Calculated properties

formula; symmetry; theory; calculated band gap [eV]
cesium metazirconate; Cmcm, orthorhombic; r2SCAN meta-GGA; 4.44
In2MgCu2S5; Cm, monoclinic; DD-RSH-CAM with spin-orbit coupling; 1.88
CuCd2AlS4; I-4; HSE06 hybrid DFT; 2.22
InAgTeSe; Cc, monoclinic; HSE06 hybrid DFT; 0.92
V6O11; P-1; HSE06 hybrid DFT; 0.00
BiBO3; P21/c; HSE06 hybrid DFT; 4.37
AuMoTi2; P4/mmm, tetragonal; r2SCAN meta-GGA; 0.00
digallium tetrabromide; Pnna, orthorhombic; HSE06 hybrid DFT; 4.34
ZnCu2GeTe2S2; Pmn2_1, orthorhombic; HSE06 hybrid DFT; 1.41
rhombohedral Sn2K2O3; -; HSE06 hybrid DFT; 1.73
NaNbSe2; P63/mmc; HSE06 hybrid DFT; 1.00
HgCu2GeTe3S; Cm, monoclinic; HSE06 hybrid DFT; 0.38